Relaxed structures from a DFT study of the reaction C5H14NSi* → CH3* + C4H11NSi* at a full inhibitor layer of (dimethylamino)trimethylsilane (bound by SiMe3(NMe2) → SiC5H14N* + ½ H2; 2.0 per nm²) on bare Co(0001)

They can include metastable forms and reference structures, such as a clean host or a free molecule. Learned potentials proposed many of the starting structures, and made any amorphous part.

A slab (C15Co112H42N3Si3, net moment 200.5 μB), relaxed in r2SCAN+rVV10 with the first 56 atoms held:
175
Lattice="13.0347 0 0 -6.5174 11.2884 0 0 0 27.5" pbc="T T F"
Co 3.724 0.537 6
Co 10.242 0.537 6
Co -0.466 1.344 6
Co 6.052 1.344 6
Co 1.862 2.15 6
Co 8.38 2.15 6
Co 4.19 2.957 6
Co 10.707 2.957 6
Co 0 3.763 6
Co 6.517 3.763 6
Co 2.328 4.569 6
Co 8.845 4.569 6
Co -1.862 5.375 6
Co 4.655 5.375 6
Co 0.465 6.182 6
Co 6.983 6.182 6
Co -3.724 6.988 6
Co 2.793 6.988 6
Co -1.397 7.794 6
Co 5.121 7.794 6
Co 0.931 8.601 6
Co 7.448 8.601 6
Co -3.259 9.407 6
Co 3.259 9.407 6
Co -0.931 10.213 6
Co 5.586 10.213 6
Co -5.121 11.02 6
Co 1.397 11.02 6
Co 5.121 0.269 8.001
Co 11.638 0.269 8.001
Co 0.931 1.075 8.001
Co 7.448 1.075 8.001
Co 3.259 1.881 8.001
Co 9.776 1.881 8.001
Co -0.931 2.688 8.001
Co 5.586 2.688 8.001
Co 1.397 3.494 8.001
Co 7.914 3.494 8.001
Co 3.724 4.3 8.001
Co 10.242 4.3 8.001
Co -0.465 5.107 8.001
Co 6.052 5.107 8.001
Co 1.862 5.913 8.001
Co 8.38 5.913 8.001
Co -2.328 6.719 8.001
Co 4.19 6.719 8.001
Co 0 7.526 8.001
Co 6.517 7.526 8.001
Co -4.19 8.332 8.001
Co 2.328 8.332 8.001
Co -1.862 9.138 8.001
Co 4.655 9.138 8.001
Co 0.466 9.945 8.001
Co 6.983 9.945 8.001
Co -3.724 10.751 8.001
Co 2.793 10.751 8.001
Co 10.25 0.55 10.038
Co -0.455 1.349 10.027
Co 8.377 2.155 10.046
Co 6.526 3.766 10.04
Co 2.343 4.57 10.033
Co 6.993 6.185 10.034
Co -3.702 6.992 10.05
Co -1.395 7.802 10.047
Co 0.953 8.608 10.048
Co 7.461 8.603 10.04
Co 1.413 11.022 10.037
Co 3.746 0.545 10.112
Co 6.035 1.327 10.097
Co 1.876 2.154 10.05
Co 4.19 2.96 10.058
Co 10.71 2.975 10.064
Co -0.003 3.791 10.09
Co 8.866 4.571 10.058
Co -1.842 5.378 10.11
Co 4.661 5.399 10.058
Co 0.445 6.163 10.081
Co 2.796 6.994 10.066
Co 5.121 7.813 10.104
Co -3.252 9.432 10.06
Co 3.291 9.406 10.109
Co -0.93 10.249 10.091
Co 5.578 10.191 10.085
Co -5.105 11.024 10.05
Co 11.641 0.264 11.945
Co 0.91 1.08 11.942
Co 1.858 5.881 11.93
Co 8.368 5.913 11.941
Co 0.03 7.559 11.939
Co -4.168 8.35 11.945
Co 7.459 1.087 11.962
Co 3.252 1.903 12.028
Co 9.779 1.896 11.957
Co -0.922 2.664 11.958
Co 5.608 2.726 11.956
Co 1.412 3.493 11.955
Co 7.929 3.497 11.974
Co 3.739 4.315 11.957
Co 10.241 4.3 12.049
Co 6.053 5.116 11.959
Co -2.331 6.722 12.028
Co 4.192 6.732 12.042
Co 6.57 7.523 11.953
Co 2.349 8.329 12.031
Co -1.841 9.125 11.953
Co 0.48 9.959 11.965
Co 7.001 9.953 11.959
Co -3.725 10.764 12.038
Co 2.787 10.796 11.951
Co -0.441 5.092 12.245
Co 5.144 0.271 12.277
Co 4.696 9.144 12.259
C 3.544 0.691 13.76
C -1.984 5.469 13.784
C 3.63 8.026 13.772
H 3.086 1.647 14.087
H 5.301 2.585 14.128
H -2.652 4.657 14.128
H -2.44 6.407 14.147
H 3.962 7.029 14.123
H -0.236 7.379 14.1
H 2.577 8.146 14.101
H 2.847 10.457 14.139
H -3.669 11.186 14.091
H 7.39 7.376 14.244
H -0.773 1.871 14.345
N -0.618 5.306 14.323
H -2.298 8.57 14.296
N 4.465 9.104 14.333
N 4.877 0.522 14.369
H 1.955 3.701 14.642
C -0.053 6.568 14.822
H 0.639 9.636 14.753
C 3.668 10.235 14.836
C 5.418 1.792 14.881
H 10.749 2.576 14.926
H 6.137 6.294 14.859
H 1.027 6.467 14.945
H -5.879 10.53 14.855
H 4.288 11.127 14.911
H 6.484 1.69 15.089
C 6.724 7.185 15.096
C -1.228 2.44 15.166
C -2.558 9.055 15.243
H -3.622 9.294 15.193
Si -0.328 4.02 15.539
C 1.513 3.752 15.645
Si 5.701 8.661 15.557
Si -1.487 10.528 15.61
C 0.305 10.051 15.71
H 4.885 2.125 15.78
H -0.508 6.872 15.773
H 3.213 10.007 15.808
C 6.768 10.166 15.814
H 0.939 10.912 15.935
H 7.364 6.945 15.954
H -2.419 8.326 16.048
H 11.867 1.824 16.07
H 1.725 2.807 16.154
H 2.023 4.548 16.195
H 6.222 10.983 16.29
H 0.468 9.302 16.49
H -5.418 9.918 16.458
H 4.031 7.455 16.95
H 3.457 0.407 17.141
H -2.035 4.969 17.08
C 4.785 8.226 17.136
C -0.995 4.644 17.179
C -2.075 11.232 17.247
H -0.419 5.475 17.592
H 4.288 9.079 17.599
H 5.122 0.689 17.665
H -0.976 3.836 17.915
H 5.488 7.818 17.867
H -2.171 10.425 17.978
